Calculated properties

crystal  space group  system  theory  remark  defect formation energy [eV]
VW4CN4  P3m1  neutral nitrogen-on-carbon antisite, 40-atom cell, μ_i = μ_i(pure element)  DFT (r2SCAN)  -  0.2
Fe3Al4  C2/m  neutral Fe vacancy (next to 7 Al and 5 Fe), 42-atom cell, Al-rich  DFT (r2SCAN)  doubtful: it includes the strain energy of another functional's geometry  1.0
ScNi2AsO6  R3  neutral missing nickel atom (site 2 of 2), 40-atom cell, μ_i = μ_i(pure element)  GAM  doubtful: it includes the strain energy of another functional's geometry  0.8
Y2Ni4AuAs3  P-4m2  neutral missing nickel atom (site 2 of 3), 30-atom cell, μ_i = μ_i(pure element)  SevenNet-0 (machine-learned potential)  -  0.6
Rh2Ni2AsP  P4mm  neutral As vacancy, 24-atom cell, from the pure elements  OFR2  doubtful: it includes the strain energy of another functional's geometry  3.4
K2Pb2Ge2O7  P-3  neutral O vacancy (4-fold site), 26-atom cell, from the pure elements  SOGGA  -  3.3
In2Ga3AsSb4  Imm2  neutral gallium-on-indium antisite (next to 2 As and 2 Sb), 30-atom cell, μ_i = μ_i(pure element)  hybrid DFT (HSE06)  doubtful: it includes the strain energy of another functional's geometry  -0.1
HfPd5In4  P4/mmm  neutral missing indium atom (next to 6 In and 8 Pd), 40-atom cell, μ_i = μ_i(pure element)  DFT (r2SCAN)  -  1.6
CsRb2Au3As2  R-3m  neutral missing cesium atom, 32-atom cell, μ_i = μ_i(pure element)  DFT (PBEsol)  -  2.0
Ge4SSeTe2  R3m  neutral missing selenium atom, 32-atom cell, μ_i = μ_i(pure element)  optB86b-vdW  doubtful: it includes the strain energy of another functional's geometry  2.0
Hf5TaC2  P3m1  neutral oxygen interstitial, 32-atom cell, μ_i = μ_i(pure element)  DFT (PBEsol)  -  -6.0
Cd3ZnS2Se2  Cmm2  neutral cadmium-on-zinc antisite, 32-atom cell, μ_i = μ_i(pure element)  DFT-LDA  -  0.4